Task: estimate the r2SCAN+rVV10 result for the reaction Si-H* + WCl5 → Si-WCl4* + HCl (ligand exchange on a hydrogen-ended surface) on H-terminated Si(100)-(2×1) with one H per dimer atom (1.18 nm² cell).
Answer: new W-Si bond length in the product 2.47 Å

Task: estimate the PBEsol on r2SCAN+rVV10 geometries result for a shorted capacitor of wurtzite Al0.67Sc0.33N (0001) between Pt(111) electrodes (8 cation planes thick, ordered alloy with zigzag chains of the rarer cation, fcc Pt strained to fit the film, abrupt single-domain model, with Ta in place of the metal of the electrode's first plane at its top interface, polarized toward the top interface) (remark: the same calculation in HSE06 missed its lab check; an electrode reconstructed).
Answer: conduction-band offset from the electrode Fermi level (P away from the interface) 1.56 eV, electron injection barrier at the electrode to which the polarization points 1.51 eV, hole Schottky barrier height with polarization pointing away from the interface 1.24 eV and E_F − E_V at the interface that the polarisation points towards 1.30 eV

Q: What does r²SCAN give for polar orthorhombic (Pca21) Hf0.5Zr0.5O2 with Sc on 12.5% of the cation sites and compensating vacancies on 3.12% of the O sites ((001) film at -2% biaxial strain, one quasi-random Hf14Zr14Sc4O62 cell, uniform polarization reversal with the polar and spacer layers swapping roles) (remark: not checked against measurements; the polar phase is strongly distorted)?
A: The barrier height for polarization switching is 43.7 meV per formula unit, the reaction energy of polarization switching, E_final − E_initial, without dopant rearrangement is 37.7 meV per formula unit and the half the switched polarization along c is 41.7 μC/cm².

Task: estimate the r2SCAN on HSE06 geometries result for a Sr–Sn defect pair (Sr_Hf–Sn_Hf) in baddeleyite-type hafnium dioxide (charge -1, spin 1/2, about C1 symmetry, nucleus: O with 1 O at 2.12 Å and 3 Hf at 2.14 to 2.19 Å, with the most spin) (remark: this charge is never the stable one; in a test radical the isotropic part was over 25% off the all-electron value).
Answer: isotropic hyperfine interaction with the oxygen-17 nucleus -97.4 MHz and ¹⁷O anisotropic HFCC A_aniso (A∥ = A_iso + 2A_aniso) -83.0 MHz

Task: estimate the rev-vdW-DF2 result for the dissociation of adsorbed (CH3)2NNH2 into adsorbed N(CH3)2 and adsorbed NH2 on Ru(0001) bearing 0.6 p-cymene molecules per nm² (1.59 nm² cell, cymene: p-cymene) (remark: this method missed its lab check on clean surfaces' barriers; any barrier to entering the layer is left out).
Answer: transition-state energy relative to the gas-phase reactant -1.18 eV

Q: What does rev-vdW-DF2 give for Ru(acac)3 adsorbed on Al-terminated RuAl(100) precovered with 14.9 Al per nm² (1.61 nm² cell, acac: acetylacetonate) (remark: the layer is metastable)?
A: The closest Ru(ads)–Al(surf) contact is 2.54 Å, the closest O(ads)–Al(surf) contact is 1.78 Å, the closest C(ads)–Al(surf) contact is 2.09 Å, the maximum C-C bond length within the adsorbate is 1.52 Å, the d_max(Ru-O) within the adsorbate is 2.26 Å and the d_max(C-O) within the adsorbate is 1.52 Å.

Task: estimate the ωB97M-V/SMD//B3LYP-D4 result for the wet-etch step in which aqueous HF2⁻ breaks the Si-O bond of the SiGe cluster model SiH(GeH3)2-OH (3 further explicit waters, etchant at 1 mol/L, associative path) (remark: this method missed its lab check).
Answer: overall free-energy barrier ΔG‡ (25 °C, largest climb from the reactants or any earlier minimum) 52.2 kJ/mol, log10 of the Eyring rate constant per bond (s⁻¹) at 25 °C and 1 M etchant 3.7 and log_10 of the second-order transition-state theory rate constant per bond in M⁻¹ s⁻¹ (25 °C, dilute limit) 3.7

Q: What does rev-vdW-DF2//r2SCAN+rVV10 give for the reaction C2H2(g) → C2H2* (addition to dangling bonds; one C atom bonds to the bare site) at a bare C atom on diamond(110) otherwise covered with H (a neighbouring C bears H, 1.07 nm² cell) (remark: r2SCAN+rVV10 missed its lab check on barriers)?
A: The E_act (adsorbed reactants → TS) is 0.42 eV, the saddle-point energy relative to the reactant asymptote is 0.19 eV, the backward energy barrier is 0.61 eV and the overall ΔE‡ (greatest rise from any state to any that follows it) is 0.42 eV.

Q: What does r²SCAN give for an O atom (bonded to 2 In, 1 Ga and 1 Zn; 2.57 Å from the defect) at an O vacancy with one H 2.8 Å away (charge -1; as H on metal; the missing O was bonded to 2 In, 1 Ga and 1 Zn; the metals nearest to the vacant site are In at 1.5 Å, In at 2.1 Å, Zn at 2.2 Å, Ga at 2.2 Å and Ga at 3.4 Å) in amorphous phase of In-Ga-Zn-O with 3:1:2 cation stoichiometry (remark: such values missed their lab check; a learned potential made the glass; metals trap two of the electrons, and in HSE06 such forms are almost never as stable as charge +1)?
A: The electric quadrupole coupling constant C_Q of the O-17 nucleus is -2.53 MHz and the asymmetry η_Q of the quadrupole coupling tensor is 0.35.

Q: What does TASK give for an N vacancy with added H near the interface of SiO2 on the polar faces of Al0.25Ga0.75N (1.3 Å into the Al0.25Ga0.75N from interface 1, the metal face, (0001), of Al0.25Ga0.75N against SiO2) (remark: one site in one model; shallow levels aren't counted; the passivant doesn't stay bonded at the defect; includes a wider rearrangement of the stack; the defect moves or rebonds away from this site; its depth differs with its charge)?
A: The equilibrium trap charge state with the Fermi level at E_v of Al0.25Ga0.75N is 4 e.

Task: estimate the PBEsol ΔSCF on r2SCAN+rVV10 geometries result for a surface Ta atom (bonded to 5 N, and to N of the adsorbate; 0.6 Å below the adsorbate-free surface's top heavy atom; one of 2 alike) beside intact adsorbed SiH2(NHtBu)2 on bare cubic TaN(100), distorted (coverage 0.65 per nm²) (remark: its lab check passed, but had no case like this; the thin slab distorts; the surface is metastable, as it has a lower form; the slab is probably too thin, so it may be 0.4 eV off; its calibration, in a metal, may not carry over).
Answer: Ta 4f7/2 binding energy (referenced to the Fermi level, calibrated to one measured line) 23.62 eV

Q: What does HSE06 + one-dimensional multiphonon theory give for a vacancy–Si defect pair (v_N–Si_Al) in wurtzite aluminum nitride (P63mc, No. 186) (net spin 1 μB at charge +3 and 0 μB at charge +2, in a metastable form at charge +3) (remark: one charge is never the lowest (negative U); the pair isn't bound at some charges; the repulsion is overstated; such values missed their lab check badly, and real capture can be far faster)?
A: The hole capture cross section by direct multiphonon emission at room temperature for the defect in charge state +2 is 1.5e-23 cm², the hole capture cross section by direct multiphonon emission at 450 K for the defect in charge state +2 is 1.9e-22 cm², the hole capture coefficient C_p at room temperature by direct multiphonon capture, initial charge state +2 is 1.4e-16 cm³/s and the E_a of the hole-capture cross-section σ_p(T) around 300 K (initial charge state q = +2) is 0.18 eV.